[GFN1-xTB (tight binding)] rocksalt GaN: energy relative to the wurtzite structure = 382.5 meV/atom
[PET-OMat-S+D3(BJ) (machine-learned potential)] AlN (Fm-3m): energy relative to the wurtzite structure = 106.1 meV/atom